Calculated properties

Formula	Space group	Method	Remark	Formation energy [eV/atom]	lab value
Al₅GaN₆	P31m, No. 157	PBEsol+D3	doubtful: it includes the strain energy of another functional's geometry	-1.35	-
InN	F4̄3m, No. 216	DFT (PBE)	-	0.11	InN (P63mc): formation enthalpy = -4.8 kcal/mol (298 K)
As₂SSeBr₂	P2₁/m, No. 11	DFT-LDA	doubtful: it includes the strain energy of another functional's geometry	-0.48	-
In₂Ga₂Te₃Se	Fmm2, No. 42	PET-OMAD-S (machine-learned potential)	-	-0.31	-